{"formula": "Bi2Nb3Te5", "sg": "I-43m", "xc": "rev-vdW-DF2", "density ρ [g/cm³]": 8.93, "E_compound − E_competing phases [meV/atom]": 32}
{"formula": "Re4Al7Ge", "sg": "P3_212", "xc": "DFT (r2SCAN)", "density ρ [g/cm³]": 9.75, "E_compound − E_competing phases [meV/atom]": 32, "E_coh per atom [eV atom⁻¹]": 5.24, "electronic density of states at the Fermi level N(E_F) [per eV per atom]": 0.68}
{"formula": "K8Pd6SiSe12F6", "sg": "R-3m", "xc": "hybrid DFT (HSE06)", "E_f [eV atom⁻¹]": -1.45}
{"formula": "SrGe2O5", "sg": "P-1", "xc": "DFT (r2SCAN)", "G [GPa]": 58, "E-modulus [GPa]": 151}
{"formula": "Ta2VRh", "sg": "Fm-3m", "xc": "revTPSS", "density ρ [g/cm³]": 13.95, "electronic density of states at the Fermi level N(E_F) [per eV per atom]": 0.53}
{"formula": "Ir8Pt8BeSi7(331) surface", "sg": "F-43m", "xc": "DFT (r2SCAN)", "E_surf [J m-2]": 2.22}
{"formula": "GaGeSe", "sg": "P-3m1", "xc": "hybrid DFT (HSE06)", "HSE06 Fermi surface complexity factor for electrons": 0.9, "smallest principal electron effective mass (HSE06) [m_e]": 0.12, "HSE06 electron effective mass along the heaviest direction [m_e]": 0.14, "smallest HSE06 direct gap between the first and second conduction bands near the band edge [eV]": 1.05, "assured electron Fermi-surface complexity factor N_v*K* at the HSE06 level": 0.9, "assured DOS mass m_d* for electrons from HSE06 [m_e]": 0.13}
{"formula": "Zr11Al7", "sg": "P-31m", "xc": "DFT-PBEsol", "density ρ [g/cm³]": 5.60, "E_compound − E_competing phases [meV/atom]": 53, "electronic density of states at the Fermi level N(E_F) [per eV per atom]": 0.82}
{"formula": "In2SnBi2", "sg": "C2/m", "xc": "r2SCAN+rVV10", "cell volume per atom [Å³ per atom]": 29.1}
{"formula": "Tb2OBr3", "sg": "C2/m", "xc": "r2SCAN+rVV10", "remark": "4f levels left out", "calculated VBM–CBM gap [eV]": 1.13}
{"formula": "TlTaO3", "sg": "P41212", "xc": "DFT (r2SCAN)", "cell volume per atom [Å³ per atom]": 15.1}
{"formula": "BiCuS", "sg": "P1", "xc": "DFT (r2SCAN)", "magnetic moment per atom [Bohr magnetons per atom]": 0.00}